First-principles data

## OH-terminated amorphous HfO2 (6.7 OH nm⁻²), tetrakis(dimethylamido)hafnium adsorbed on a full inhibitor layer of (diethylamino)trimethylsilane (bound by SiMe3(NEt2) + H* → SiC3H9* + C4H11N; 2.5 per nm²), less one molecule per cell,, simulation cell cross-section 1.19 nm²
HSE06-D3(BJ)//r2SCAN+rVV10 results
remark: not checked against measurements; one patch of a glass that a learned potential made
energy change on adsorption of the intact molecule (negative if bound): -1.25 eV